Calculated properties

Formula & Case & Method & Remark & Relative energy with respect to the ferroelectric Pca2_1 phase [meV per formula unit] \\
\hline
monoclinic ZrO$_{2}$:(N,F) (P21/c, N on 3.12% and F on 3.12% of anion sites) & Zr$_{32}$O$_{60}$N$_{2}$F$_{2}$ supercell, zero stress & PBEsol & not checked against measurements & -58.6 \\
Si-doped Pbcn Hf$_{0.75}$Zr$_{0.25}$O$_{2}$ (3.12 cat.% Si) & zero stress, one Hf$_{23}$Zr$_{8}$SiO$_{64}$ special quasirandom structure (SQS) & r²SCAN & not checked against measurements & 17.4 \\
orthorhombic antipolar HfO$_{2}$ (space group No. 61, Pbca) containing scandium on 6.25% and vanadium on 6.25% of its cation sites & zero stress, one Hf$_{28}$Sc$_{2}$V$_{2}$O$_{64}$ special quasirandom structure (SQS) & r²SCAN & not checked against measurements & 0.3 \\
non-polar orthorhombic (Pbcn) HfO2 with Mg on 6.25% of the cation sites and Nb on 12.5% of the cation sites & stress-free, one quasi-random Hf26Nb4Mg2O64 cell & LDA & not checked against measurements & 100.1 \\
Pbcn-phase Hf$_{0.5}$Zr$_{0.5}$O$_{2}$ with Ba and Ta substituting 3.12% and 6.25% of the cations, respectively & zero stress, one Zr$_{15}$Hf$_{14}$Ta$_{2}$BaO$_{64}$ special quasirandom structure (SQS) & HSE06 on r2SCAN+rVV10 geometries & not checked against measurements & 2.9 \\
monoclinic HfO$_{2}$ (P21/c) alloyed with Ba and W at 6.25% and 6.25% of the metal sites, respectively & zero stress, one Hf$_{28}$Ba$_{2}$W$_{2}$O$_{64}$ special quasirandom structure (SQS) & r2SCAN+rVV10 & not checked against measurements & -20.7 \\
tetragonal (P42/nmc) Hf0.5Zr0.5O2 with Tb on 6.25% of the cation sites and compensating vacancies on 1.56% of the O sites & stress-free, one quasi-random Hf15Zr15Tb2O63 cell & r2SCAN+rVV10 & this method missed its lab check & 18.7 \\
orthorhombic antipolar Hf$_{0.5}$Zr$_{0.5}$O$_{2}$ (space group No. 61, Pbca) containing yttrium on 3.12% and phosphorus on 3.12% of its cation sites & zero stress, one Hf$_{15}$Zr$_{15}$YPO$_{64}$ special quasirandom structure (SQS) & r²SCAN & not checked against measurements & 3.5 \\